With PBEsol on r²SCAN geometries, we obtain for an Mo atom inserted into amorphous Ti37Al27C36 (largest-void insertion with ionic relaxation, mean of the per-site values) (remark: the same calculation in r2SCAN missed its lab check; a learned potential made the glass; single hops understate the barrier to diffusion) a lowest hopping barrier (single jump) of 1.67 eV and a formation energy of the saddle-point configuration of the lowest-barrier hop, with μ_Mo = E(bulk Mo) of 1.76 eV. With DD-r²SCAN, we obtain for a vacancy on the B sublattice in c-BAs (net magnetization 2 μB (q = -1), 1 μB (q = -2)) (remark: the spin is unsure) an E(2-/-) - E_VBM of 1.15 eV and an E_CBM - E(2-/-) of 0.73 eV.